First-principles data

Q: What does r2SCAN+rVV10 give for F-43m BN(110) deposited on Ia-3 Sc2O3(110)?
A: The W_sep is 1.88 J/m2, the minimum distance across the interface d_min is 1.49 Å and the interface dipole is 2.69 eV.

Task: estimate the r2SCAN+rVV10 result for Im-3m Fe(100) on Fm-3m ErAs(100).
Answer: W_sep 2.30 J/m2, minimum distance across the interface d_min 2.64 Å and ΔΦ (Fe relative to ErAs) -0.28 eV

Task: estimate the r2SCAN+rVV10 result for Im-3m Mo(110) deposited on F-43m BAs(110) (remark: this method failed a lab check: work of separation).
Answer: W_sep 3.06 J/m2

Task: estimate the HSE06 result for NiGe(001)/Ge(001), Cu interstitial at the interface (1.03×10¹⁴ per cm²) (remark: another sort of site lies lower; the Fermi level reaches a band edge; a coarse k-mesh; an idealized interface; the same calculation in r2SCAN failed its lab check).
Answer: change in n-type Schottky barrier height (doped − undoped) -0.05 eV

Task: estimate the r2SCAN+rVV10 with HSE06 band edges result for P4_2/mnm GeO2(100) on I4_1/a NbO2(100).
Answer: valence band offset of GeO2 with respect to NbO2 -2.87 eV and conduction band offset of GeO2 with respect to NbO2 -0.64 eV

Task: estimate the r2SCAN+rVV10 result for Pmmm KAuO2(011) on F-43m InSb(110).
Answer: W_sep 0.54 J/m2, minimum distance across the interface d_min 2.38 Å and interface dipole -0.93 eV

Task: estimate the dielectric-dependent PBE0 result for amorphous Ga1O1.09N0.27 on Ge (remark: a learned potential made the glass; this method failed its lab check).
Answer: calculated insulator bandgap Eg 3.631 eV

Q: What does r²SCAN give for a TiAl contact on InAs(001)?
A: The interfacial energy is 0.31 J/m2.

Task: estimate the r2SCAN with HSE06 band edges result for a TaSn2 contact on GaN(000-1) (remark: this method failed its lab check).
Answer: n-type barrier height 2.12 eV and p-type barrier height 1.03 eV

Q: What does r2SCAN+rVV10 give for P4/nmm BaHBr(001) deposited on P-43m Cu3NbS4(110)?
A: The minimum distance across the interface d_min is 2.31 Å.

Q: What does r²SCAN give for a Mo2N contact on β-Ga2O3(-201)?
A: The interfacial energy is 1.17 J/m2.

Q: What does r2SCAN+rVV10 give for P6_3/mmc Ru2B3(10-11) deposited on Pa-3 PdAs2(100)?
A: The W_sep is 2.49 J/m2, the minimum distance across the interface d_min is 2.19 Å and the ΔΦ (Ru2B3 relative to PdAs2) is 0.22 eV.

Task: estimate the r²SCAN result for Sn on a-HfSiO4 (remark: a learned potential made the glass; this method failed a lab check: effective work function on HfO₂).
Answer: effective metal work function 4.613 eV

Q: What does r2SCAN+rVV10 with HSE06 band edges give for I4/mmm Bi2O2Te(103) on P2_1/c ZnAs2(010)?
A: The valence band offset of Bi2O2Te with respect to ZnAs2 is 0.52 eV.

Q: What does r2SCAN with HSE06 band edges give for a TiSi2 contact on Si(111), with segregated Mo (remark: this method failed its lab check)?
A: The n-type barrier height is 0.45 eV and the p-type barrier height is 0.67 eV.

Q: What does r2SCAN+rVV10 give for P-31m Ta2N(10-10) deposited on F-43m BN(110) (remark: this method failed a lab check: work of separation)?
A: The W_sep is 2.32 J/m2.